First-principles data

Task: estimate the PBE result for In (space group I4₁/amd, tetragonal).
Answer: density of states within about 0.2 eV of the Fermi energy 0.568 states/eV per atom and average Fermi velocity 12.43 10⁵ m/s

Q: What does PBE give for VMoN₂ (space group P6₃/mmc, hexagonal) (+1.6% isotropic strain within the (0001) plane)?
A: The density of states within about 0.2 eV of the Fermi energy is 0.330 states/eV per atom, the energy difference ΔE with respect to the unstrained lattice is 9.995 meV per atom and the mean in-plane stress (negative in compression) is 10.53 GPa.

Q: What does revTPSS give for HfAg₅Sn₂ (space group Pmm2, orthorhombic)?
A: The density of states within about 0.2 eV of the Fermi energy is 0.416 states/eV per atom.

Task: estimate the PBE result for Ta₃Sn (space group Pm-3n, cubic).
Answer: density of states within about 0.2 eV of the Fermi energy 1.132 states/eV per atom

Task: estimate the PBEsol result for Ti₂Ta₂NbCo₅ (space group P4/mmm, tetragonal) (+3% isotropic strain within the (110) plane).
Answer: density of states within about 0.2 eV of the Fermi energy 1.077 states/eV per atom and mean in-plane stress (negative in compression) 4.534 GPa

Q: What does PBE give for PdCu3 (space group Pm-3m) (on the lattice of PdAu3)?
A: The density of states within about 0.2 eV of the Fermi energy is 0.378 states/eV per atom and the average Fermi velocity is 7.411 10⁵ m/s.

Q: What does AM05 give for Pt2GeSi (space group P21/m) (+1% biaxial strain in the (001) plane, other dimensions held)?
A: The density of states within about 0.2 eV of the Fermi energy is 0.253 states/eV per atom, the energy difference ΔE with respect to the unstrained lattice is 3.755 meV per atom and the mean in-plane stress (negative in compression) is 3.702 GPa.

Task: estimate the PBEsol result for TiSi (space group Cmmm, orthorhombic) (uniaxially strained by -2% along [001]).
Answer: density of states within about 0.2 eV of the Fermi energy 0.548 states/eV per atom, energy difference ΔE with respect to the unstrained lattice 3.690 meV per atom and σ (uniaxial, tension positive) -4.113 GPa